Computed values

| crystal | symmetry | functional | Hill shear modulus [GPa] | Hill-averaged Young's modulus [GPa] | ω_max(Γ) of the simulation cell [cm^-1] | alloy formation enthalpy from the R3̄m parent compounds Sr₂AsCl and Sr₂AsI [meV atom⁻¹] | ν (Hill average) | longitudinal wave speed cL in a polycrystal [km s⁻¹] |
|---|---|---|---|---|---|---|---|---|
| Sr6As3ICl2 | C2/m | MACE-MPA-0 (machine-learned potential) | 16.56 | 41.74 | 170.1 | 9.993 | 0.260 | 3.625 |